Simulation summary

1. (0001) face of alpha-quartz SiO$_{2}$ bearing 9.7 fluorine atoms per square nanometer, etch step (*O)2SiF2 + COF2(g) → (*O)SiF3 + *OCOF (COF2 breaking the Si-O back bond), 1.44 nm² cell: RPBE//r2SCAN+rVV10 (remark: r2SCAN+rVV10 missed its lab check on barriers) activation barrier relative to the adsorbed reactants 2.94 eV, E$_{TS}$ (relative to separated reactants) 3.05 eV, E$_{a}$,rev 1.57 eV, ΔE‡_overall (maximum of E$_{j}$ − E$_{i}$ with state j after state i) 3.05 eV
2. F-terminated Si(100)-(2×1) (one F per dimer atom), etch step (*Si)2(*SiF)Si• + CH2F2(g) → (*Si)2(*SiF)SiF + CH2F(g) (the dangling bond taking F from CH2F2), 1.18 nm² cell: HSE06-D3(BJ)//r2SCAN+rVV10 (remark: this method missed its lab check on barriers; its electronic state is in doubt; semilocal DFT tends to lower or remove radicals' barriers) activation barrier relative to the adsorbed reactants 1.08 eV, E$_{TS}$ (relative to separated reactants) 0.72 eV, reverse barrier from the adsorbed products 1.40 eV, overall barrier height (greatest energy of any state above any preceding one, desorption steps included) 1.08 eV